## non-crystalline InGaZnO4, In atom (bonded to 6 O; 3.88 Å from the defect) at an O vacancy holding two H (charge +2; as one H on metal and a hydroxyl; the missing O was bonded to 1 Ga and 3 Zn; nearest metals Zn at 1.8 Å, Zn at 1.9 Å, Zn at 2.7 Å, Ga at 3.1 Å and In at 3.4 Å)
r²SCAN results
remark: such values missed their lab check, which had only other elements; a learned potential made the glass; the sign means little, as η is near 1
quadrupole coupling C_Q of ¹¹⁵In: 158 MHz
field-gradient asymmetry η: 0.97